{"formula": "rock-salt ZnO co-doped with 8.33 at.% Li and 8.33 at.% Y (cation basis)", "case": "zero pressure, one Zn40Li4Y4O48 SQS", "xc": "DFT (LDA)", "remark": "not checked against measurements", "lattice constant a [Å]": 4.260}
{"formula": "BAs", "sg": "F-43m", "case": "in tension along [211], other stresses relaxed", "xc": "RPBE", "remark": "not checked against measurements", "engineering tensile strain at the peak stress [%]": 15}
{"formula": "the reaction Rh(CH2CHCH2)2* + H* → Rh(CH2CHCH2)* + CH3CHCH2* on Rh(100)", "xc": "harmonic transition-state theory on RPBE//rev-vdW-DF2", "remark": "the saddle is only one stage's, and another may be higher; DFT didn't follow the whole path", "log10 of the forward rate constant in s⁻¹ (200 °C, per site at unit coverages)": 3.8, "log10 of the forward rate constant in s⁻¹ (300 °C, per site at unit coverages)": 5.4, "log10 of the forward rate constant in s⁻¹ (400 °C, per site at unit coverages)": 6.5, "log10 of the backward rate constant in s⁻¹ (300 °C, per site at unit coverages)": 6.5}
{"formula": "h-BN", "sg": "P63/mmc", "case": "C on N's site next to C on N's site, at the measured lattice, charge +1, spin 1/2, about C2v symmetry, nucleus: B with 2 N at 1.42 to 1.43 Å and 1 C at 1.52 Å, 1.52 Å from the atom with the most spin, mean of 2 alike", "xc": "DD-PBE0 on HSE06 geometries", "isotropic ¹¹B hyperfine coupling a [MHz]": -8.03, "axial ¹¹B hyperfine coupling b (A∥ = a + 2b) [MHz]": -0.97, "quadrupole coupling eQVzz/h of ¹¹B [MHz]": 4.09, "net spin on the atom (in its Voronoi cell) [electrons]": 0.015}